Simulation summary

r²SCAN+rVV10//rev-vdW-DF2 run on the reaction IrO(CH2CHCH2)* → Ir(CH2CHCH2)* + O* on Ir(111) (remark: this method puts whole depositions too far uphill) finished: reaction energy with each species adsorbed separately = -0.25 eV
rev-vdW-DF2//r²SCAN+rVV10 run on clean (0001) facet of Ru, reaction Hf(OtBu)4 → Hf(OtBu)3* + OtBu* (Hf(OtBu)4 = tetrakis(tert-butoxo)hafnium) at a full inhibitor layer of butanal (bound by butanal → C4H7O* + ½ H2; 3.8 per nm²), less one molecule per cell,, 1.57 nm² surface unit cell (remark: not checked against measurements; the inhibitors move aside, over an unknown barrier) finished: E(adsorbed products) − E(separated reactants) = 0.01 eV
ωB97M-V//r²SCAN+rVV10 run on amorphous Al2O3 with 7.2 OH/nm², reaction OH* + tBuCOOH → O2CtBu* + H2O (tBuCOOH = pivalic acid), 1.11 nm² surface unit cell (remark: not checked against measurements; one patch of a glass that a learned potential made; the slab has a lower form) finished: E(adsorbed products) − E(separated reactants) = -1.39 eV, reaction energy from the separated reactants to the separated products, with the surface annealed = -0.53 eV
r²SCAN+rVV10 run on methyl-terminated amorphous SiO2 with residual OH (2.8 Si-CH3 and 1.4 OH per nm²), a model of SiOCH, reaction [C2H3O2]* + Hf(NMe2)4 → NMe2* + [C2H3O2]Hf(NMe2)3 (Hf(NMe2)4 = tetrakis(dimethylamido)hafnium) at a full inhibitor layer of acetic acid (bound by AcOH + OH* → C2H3O2* + H2O; 0.7 per nm²), 1.45 nm² surface unit cell (remark: not checked against measurements; one patch of a glass that a learned potential made; the by-product is still bonded; the slab may have a lower form) finished: E(intermediate with bound byproduct) − E(separated reactants) = -0.71 eV
RPBE//rev-vdW-DF2 run on the reaction SiH2* → SiH* + H* on W(110) (remark: not checked against measurements) finished: reaction energy with each species adsorbed separately = -0.44 eV
HSE06-D3(BJ)//r²SCAN+rVV10 run on a-Si3N4 with 4.3 NH2/nm² and 4.3 NH/nm², reaction [C4H11N]* + MoCl5 → [C4H11N]·MoCl5 at a full inhibitor layer of butylamine (bound by BuNH2 → C4H11N*; 1.7 per nm²), less one molecule per cell,, 1.16 nm² surface unit cell (remark: not checked against measurements; its edge-sharing tetrahedra may be unusually reactive; one patch of a glass that a learned potential made; the slab has a lower form) finished: E(adsorbed products) − E(separated reactants) = -0.25 eV, reaction energy from the separated reactants to the separated products = 0.98 eV
ωB97M-V//r²SCAN+rVV10 with a CCSD(T) cluster correction run on otherwise H-covered 4H-SiC(000-1), reaction C2H5* → H* + C2H4(g) (β-hydride elimination; the group's β H atom goes to the C atom that bore the alkyl) at two neighbouring top atoms (C-C2H5 and C-H), surface cell area 0.98 nm² (remark: not checked against measurements) finished: E_rxn to fully separated products = 0.88 eV, surface reaction energy excluding product desorption = 0.69 eV, E_des of the gaseous product = 0.20 eV
rev-vdW-DF2//r²SCAN+rVV10 run on biaxially strained H-covered Si(001)-(2×1), ε = +3.0%, reaction Ge (second layer) + Si (top layer) → Ge (top layer) + Si (second layer) (direct exchange between the top two layers; the two bonded atoms swap places directly, with no adatom or vacancy to help), surface cell area 2.51 nm² (remark: not checked against measurements) finished: reaction energy (ΔE_rxn) = 0.12 eV
RPBE//rev-vdW-DF2 run on the reaction CH3CH2C(C)O* → CH3CHC(C)O* + H* on Mo(321) (remark: not checked against measurements) finished: reaction energy with each species adsorbed separately = 0.04 eV
r²SCAN+rVV10 run on Cl-passivated Si(100)-2×1 with each dimer atom bonded to one Cl, reaction PH2(tBu) → PH(tBu)* + H* (opening one of the surface's Si-Si bonds; PH2(tBu) = (tert-butyl)phosphine), 1.18 nm² surface unit cell (remark: not checked against measurements) finished: E(adsorbed products) − E(separated reactants) = 0.38 eV
RPBE//rev-vdW-DF2 run on reaction Ta((CH3)3CN)(N(CH3)2)3* → Ta((CH3)3CN)(CH3NCH2)(N(CH3)2)2* + H* on Si-terminated TaSi2(10-12) (remark: this method puts whole depositions too far uphill) finished: reaction energy with each species adsorbed separately = 0.03 eV
optB88-vdW//rev-vdW-DF2 run on reaction cyclo[C(CH3)(SiCl2)CHCHCHCH]* → (MeCp)* + SiCl2* on Si-terminated ZrSi2(021) (axes c < a < b) (remark: not checked against measurements) finished: reaction energy with each species adsorbed separately = -0.54 eV